AlH3* → AlH2* + H* on Al/Sc-terminated Al3Sc(111) was studied in rev-vdW-DF2 (remark: this method puts whole depositions too far uphill), where its ΔEr (each adsorbed species calculated separately) equals -0.38 eV.
Within rev-vdW-DF2//r²SCAN+rVV10, the etch step (*Ge)2(*GeCl)GeCl → the surface without it + GeCl2(g) (GeCl2 leaving, with its neighbour's Cl; once the site has reacted with 1 Cl2) on bare Ge(100), with buckled dimers (p(2×2)) (1.28 nm² cell) (remark: not checked against measurements; for the first to leave a perfect terrace; it's only for a move to another site; other bonds change too) is found to have a ΔE_rxn (to adsorbed products) of 1.63 eV.
the reaction HCN* → CH* + N* on Rh(111) was studied in RPBE//rev-vdW-DF2 (remark: not checked against measurements), where its ΔEr (each adsorbed species calculated separately) equals -0.63 eV.
Within RPBE//rev-vdW-DF2, dissociation of adsorbed Mo(cyclo[C(CHCH3)CHCHCHCHCH]) into Mo* and cyclo[C(CHCH3)CHCHCHCHCH]* on Mo(111) (remark: this method puts whole depositions too far uphill) is found to have a ΔEr (each adsorbed species calculated separately) of 0.63 eV.
Within rev-vdW-DF2//r²SCAN+rVV10, the reaction RuCpEt(CO)2 → Ru(C5H5)Et(CO)* + CO (RuCpEt(CO)2 = dicarbonyl(cyclopentadienyl)(ethyl)ruthenium) at a full inhibitor layer of bis(dimethylamino)dimethylsilane (bound by SiMe2(NMe2)2 + H* → SiC4H12N* + C2H7N; 0.7 per nm²) on methylated amorphous SiO2 as a model for SiOCH, with 2.8 Si–CH3 nm⁻² and 1.4 OH nm⁻² (lateral cell area: 1.45 nm²) (remark: not checked against measurements; one patch of a glass that a learned potential made; the slab may have a lower form) is found to have a reaction energy with the products still adsorbed, referenced to the separated reactants of 2.17 eV and a ΔEr for non-interacting reactants going to non-interacting products of 2.10 eV.
Within optB88-vdW//rev-vdW-DF2, the bond scission of adsorbed MoO(OH)Cl2 that gives MoOCl2* and OH* on Si-terminated MoSi2(112) with the tetragonal crystal structure (remark: this method puts whole depositions too far uphill) is found to have a ΔEr (each adsorbed species calculated separately) of -0.56 eV.
Within optB88-vdW//r²SCAN+rVV10, the reaction C2H3O2* → CH3* + CO2 at a full inhibitor layer of acetic acid (bound by AcOH → C2H3O2* + ½ H2; 7.6 per nm²) on bare Ru(0001) slab (lateral cell area: 1.57 nm²) (remark: r2SCAN+rVV10 missed its lab check on layers' densities and losses; other bonds change too; the gaseous product is hardly bound there) is found to have a ΔE_rxn (adsorbed products) of 3.09 eV.
Within r²SCAN+rVV10//rev-vdW-DF2, Ir–F bond scission in IrF* to give Ir* and F* on C-modified Ir(111) (3.9 C adatoms per nm²) (simulation cell of 1.03 nm² in the surface plane) (remark: this method puts whole depositions too far uphill; the search may have missed a lower arrangement of the layer) is found to have a ΔEr (each adsorbed species calculated separately) of 1.38 eV.
the reaction Al(C2H5)I2* → AlI2* + C2H5* on Al-terminated γ-TiAl(110) was studied in RPBE//rev-vdW-DF2 (remark: this method puts whole depositions too far uphill), where its ΔEr (each adsorbed species calculated separately) equals 0.05 eV.
Within r²SCAN+rVV10//rev-vdW-DF2, the elementary step SiF2* → SiF* + F* on the Ru/Si-terminated (110) surface of RuSi in the CsCl structure type (remark: not checked against measurements) is found to have a ΔEr (each adsorbed species calculated separately) of 0.88 eV.
SiFCH3(a) → CH3(a) + SiF(a) at the Si-terminated NbSi2(10-12) surface was studied in r²SCAN+rVV10//rev-vdW-DF2 (remark: not checked against measurements), where its ΔEr (each adsorbed species calculated separately) equals -0.57 eV.
the reaction Cu(CH3C(O)CHC(CH2)O)(acac)* → Cu(acac)* + CH3C(O)CHC(CH2)O* on Al-terminated θ-CuAl2(001) (acac: acetylacetonate) was studied in RPBE//rev-vdW-DF2 (remark: this method puts whole depositions too far uphill; the surface itself rearranges; a bond is so stretched that an adsorbate may be little more than its pieces), where its ΔEr (each adsorbed species calculated separately) equals -0.90 eV.
Within rev-vdW-DF2//r²SCAN+rVV10, the reaction [C4H7O]* + Mo(NtBu)2(NMe2)2 → NMe2* + [C4H7O]Mo(NtBu)2(NMe2)* (Mo(NtBu)2(NMe2)2 = bis(tert-butylimido)bis(dimethylamido)molybdenum) at a full inhibitor layer of butanal (bound by butanal → C4H7O* + ½ H2; 4.0 per nm²) on bare W(110) slab (lateral cell area: 1.48 nm²) (remark: not checked against measurements) is found to have a reaction energy with the products still adsorbed, referenced to the separated reactants of 1.85 eV.
The reaction O-H* + Ru(EtCp)(NC4H4) → O-Ru(EtCp)* + pyrrole (Ru(EtCp)(NC4H4) = (ethylcyclopentadienyl)(pyrrolyl)ruthenium) on OH/NH-covered β-Si3N4(0001), with 6.0 OH nm⁻² and 6.0 NH nm⁻² (lateral cell area: 1.50 nm²) was studied in optB88-vdW//r²SCAN+rVV10 (remark: not checked against measurements; the slab has a lower form), where its reaction energy with the products still adsorbed, referenced to the separated reactants equals -0.48 eV, its ΔEr for non-interacting reactants going to non-interacting products equals 0.64 eV and its desorption energy of the gaseous by-product equals 1.12 eV.
the reaction C2H4* → 2 CH2* on Si/Ti-terminated C54-TiSi2(131) (axes a < b < c) was studied in rev-vdW-DF2 (remark: not checked against measurements), where its ΔEr (each adsorbed species calculated separately) equals -0.23 eV.
Al(Me-amd)(C2H5)* → Al(Me-amd)* + C2H5* on the Al/Ni-terminated NiAl(110) surface (Me-amd: N,N'-dimethylacetamidinate) was studied in RPBE//rev-vdW-DF2 (remark: this method puts whole depositions too far uphill), where its ΔEr (each adsorbed species calculated separately) equals 0.15 eV.
the reaction Co(acac)3* + H* → Co(acac)2* + Hacac* on Al/Co-terminated CoAl(110) (Hacac: acetylacetone (enol), acac: acetylacetonate) was studied in rev-vdW-DF2 (remark: this method puts whole depositions too far uphill), where its ΔEr (each adsorbed species calculated separately) equals -0.58 eV.
The reaction Ru(C6H6)(chd) → Ru(C6H6)* + chd (Ru(C6H6)(chd) = (benzene)(1,3-cyclohexadiene)ruthenium) on H-capped silicon (100)-(2×1) surface, one H on each atom of the dimers (lateral cell area: 1.18 nm²) was studied in optB88-vdW//r²SCAN+rVV10 (remark: not checked against measurements), where its ΔEr for non-interacting reactants going to non-interacting products equals 0.21 eV.
Within rev-vdW-DF2 on r²SCAN+rVV10 geometries, the reaction Zr-O + H2O → Zr-OH + H-O of one molecule with one Zr-O bond in amorphous ZrO2 (at one 1.99 Å bond picked for a low transition state, with the attacked Zr bonded to 6 O, and the leaving O to 2 Zr at an angle of 119° to the bond) (remark: the same calculation in r2SCAN+rVV10 missed its lab check on reaction energies; a learned potential made the glass; other bonds change too; the search is unsure in glasses with a metal; the attacked bond doesn't fully break) is found to have an overall reaction energy from the free gas molecule and guest-free glass to the product (negative if downhill) of -0.40 eV.
the reaction PF2* → PF* + F* on Al-terminated RuAl(100) was studied in optB88-vdW//rev-vdW-DF2 (remark: not checked against measurements), where its ΔEr (each adsorbed species calculated separately) equals -1.61 eV.
Within rev-vdW-DF2, SiCl2CH3(ads) → SiClCH3(ads) + Cl(ads) on Ni-terminated δ-Ni2Si(100) (axes b < a < c) (remark: not checked against measurements) is found to have a ΔEr (each adsorbed species calculated separately) of -0.08 eV.
Within rev-vdW-DF2, the surface reaction CH2(ads) + O(ads) → CH(ads) + OH(ads) on Ni(111) (remark: not checked against measurements) is found to have a ΔEr (each adsorbed species calculated separately) of -0.16 eV.
Within r²SCAN on r²SCAN+rVV10 geometries, the reaction Al-N + H2 → Al-H + H-N of one molecule with one Al-N bond in amorphous AlN network (at one 2.06 Å bond picked as typical, with the attacked Al bonded to 4 N, and the leaving N to 5 Al at angles of 90°, 96°, 110° and 154° to the bond) (remark: the same calculation in r2SCAN+rVV10 missed its lab check on reaction energies; a learned potential made the glass; other bonds change too; the search is unsure in glasses with a metal; the molecule falls apart with no barrier; includes a lasting rearrangement of the glass) is found to have an overall reaction energy from the free gas molecule and guest-free glass to the product (negative if downhill) of 1.51 eV.
Within r²SCAN+rVV10, the etch step *AgBr + *Br → AgBr2(g) (the Ag is an adatom, and takes Br from the terrace) on Ag(111) with a terrace Br density of 3.5 per nm² (lateral cell area of 1.15 nm²) (remark: not checked against measurements; another form of the site takes a further ligand with no barrier) is found to have a ΔE_rxn (to adsorbed products) of -0.05 eV and an energy of reaction forming the adsorbed product, lowest-energy structure found of -0.32 eV.